DFT results

Compound, Symmetry, Method, Result
Zr12ON3, P312, MACE-MPA-0 (machine-learned potential), "polycrystalline shear modulus in the Voigt-Reuss-Hill approximation 49.99 GPa; VRH-averaged elastic modulus E 132.5 GPa; maximum phonon frequency at Γ (simulation cell) 453.9 cm^-1; energy of mixing ΔE_mix (reference states: Zr3O and Zr3N, both in space group P-31c) 1.242 meV/atom; VRH Poisson's ratio 0.326; longitudinal wave velocity of the polycrystalline aggregate 5.424 km/s"
ordered BeHg0.5Zn0.5Se2, Cm, PBEsol, polycrystalline shear modulus in the Voigt-Reuss-Hill approximation 29.84 GPa; VRH-averaged elastic modulus E 77.65 GPa; VRH Poisson's ratio 0.301
HfTaSi, P4/mbm, MACE-MPA-0 (machine-learned potential), polycrystalline shear modulus in the Voigt-Reuss-Hill approximation 88.11 GPa; VRH-averaged elastic modulus E 226.6 GPa; elastic stiffness constant C11 278.1 GPa; elastic stiffness constant C12 121.5 GPa; elastic stiffness constant C13 129.2 GPa; elastic stiffness constant C33 269.6 GPa
CaScCuSe3, P21/m, MACE-MPA-0 (machine-learned potential), polycrystalline shear modulus in the Voigt-Reuss-Hill approximation 26.17 GPa; VRH-averaged elastic modulus E 66.94 GPa; VRH Poisson's ratio 0.279; longitudinal wave velocity of the polycrystalline aggregate 4.236 km/s; transverse elastic wave velocity in the polycrystal 2.345 km/s; θD^el 275.9 K
LaZn2GeN, Cmcm, PET-OMAD-S (machine-learned potential), polycrystalline shear modulus in the Voigt-Reuss-Hill approximation 37.58 GPa; VRH-averaged elastic modulus E 99.23 GPa; VRH Poisson's ratio 0.320; longitudinal wave velocity of the polycrystalline aggregate 4.458 km/s; transverse elastic wave velocity in the polycrystal 2.292 km/s; θD^el 299.9 K
Y4Ni6TlInGe8, I-42m, PET-OMat-S (machine-learned potential), "polycrystalline shear modulus in the Voigt-Reuss-Hill approximation 28.23 GPa; VRH-averaged elastic modulus E 77.28 GPa; maximum phonon frequency at Γ (simulation cell) 290.5 cm^-1; energy of mixing ΔE_mix (reference states: Y2Ni3TlGe4 and Y2Ni3InGe4, both in space group P-4m2) 0.094 meV/atom; VRH Poisson's ratio 0.369; longitudinal wave velocity of the polycrystalline aggregate 4.232 km/s"
MgAg2SiTe4, I-42m, PET-OMAD-S (machine-learned potential), polycrystalline shear modulus in the Voigt-Reuss-Hill approximation 15.97 GPa; VRH-averaged elastic modulus E 42.71 GPa; elastic stiffness constant C11 60.20 GPa; elastic stiffness constant C12 42.87 GPa; elastic stiffness constant C13 33.29 GPa; elastic stiffness constant C33 55.90 GPa
Ni3Cu4, R3m, EAM (force field), polycrystalline shear modulus in the Voigt-Reuss-Hill approximation 68.40 GPa; VRH-averaged elastic modulus E 176.4 GPa; elastic stiffness constant C11 258.6 GPa; elastic stiffness constant C12 95.12 GPa; elastic stiffness constant C13 71.38 GPa; elastic stiffness constant C33 263.2 GPa
V5W3Pd4, I4mm, PET-OMat-S (machine-learned potential), "polycrystalline shear modulus in the Voigt-Reuss-Hill approximation 31.05 GPa; VRH-averaged elastic modulus E 88.42 GPa; maximum phonon frequency at Γ (simulation cell) 310.1 cm^-1; energy of mixing ΔE_mix (reference states: V2Pd and W2Pd, both in space group P4/nmm) 45.32 meV/atom; VRH Poisson's ratio 0.424; longitudinal wave velocity of the polycrystalline aggregate 4.515 km/s"
Cu2Al2S2TeSe, Pm, PET-MAD-S 1.6 (machine-learned potential), "polycrystalline shear modulus in the Voigt-Reuss-Hill approximation 27.71 GPa; VRH-averaged elastic modulus E 72.81 GPa; maximum phonon frequency at Γ (simulation cell) 436.9 cm^-1; energy of mixing ΔE_mix (reference states: CuAlSTe and CuAlSSe, both in space group Ama2) 4.183 meV/atom; VRH Poisson's ratio 0.314; longitudinal wave velocity of the polycrystalline aggregate 4.809 km/s"
V4MoSn, Amm2, MACE-MPA-0 (machine-learned potential), "polycrystalline shear modulus in the Voigt-Reuss-Hill approximation 62.86 GPa; VRH-averaged elastic modulus E 167.0 GPa; maximum phonon frequency at Γ (simulation cell) 280.9 cm^-1; energy of mixing ΔE_mix (reference states: Mo5Sn and V5Sn, both in space group Cmmm) -63.57 meV/atom; VRH Poisson's ratio 0.329; longitudinal wave velocity of the polycrystalline aggregate 5.646 km/s"
Sc2Pt4AlGe, Amm2, MACE-MPA-0 (machine-learned potential), polycrystalline shear modulus in the Voigt-Reuss-Hill approximation 59.11 GPa; VRH-averaged elastic modulus E 157.2 GPa; VRH Poisson's ratio 0.329; longitudinal wave velocity of the polycrystalline aggregate 4.406 km/s; transverse elastic wave velocity in the polycrystal 2.223 km/s; θD^el 289.6 K
strontium thioaluminate, Cccm, r2SCAN, polycrystalline shear modulus in the Voigt-Reuss-Hill approximation 25.32 GPa; VRH-averaged elastic modulus E 62.84 GPa; VRH Poisson's ratio 0.241; longitudinal wave velocity of the polycrystalline aggregate 5.238 km/s; transverse elastic wave velocity in the polycrystal 3.060 km/s; θD^el 351.9 K
FeCu4Pd4, I4/mmm, EAM (force field), polycrystalline shear modulus in the Voigt-Reuss-Hill approximation 40.49 GPa; VRH-averaged elastic modulus E 111.3 GPa; elastic stiffness constant C11 226.3 GPa; elastic stiffness constant C12 84.04 GPa; elastic stiffness constant C13 133.0 GPa; elastic stiffness constant C33 177.8 GPa
RbCaVI6, P312, PET-OMat-S (machine-learned potential), polycrystalline shear modulus in the Voigt-Reuss-Hill approximation 3.51 GPa; VRH-averaged elastic modulus E 9.25 GPa; elastic stiffness constant C11 19.01 GPa; elastic stiffness constant C12 10.83 GPa; elastic stiffness constant C13 5.97 GPa; elastic stiffness constant C33 7.08 GPa
AsNbO4, P-1, SevenNet-0+D3(BJ) (machine-learned potential), polycrystalline shear modulus in the Voigt-Reuss-Hill approximation 28.28 GPa; VRH-averaged elastic modulus E 70.26 GPa; VRH Poisson's ratio 0.242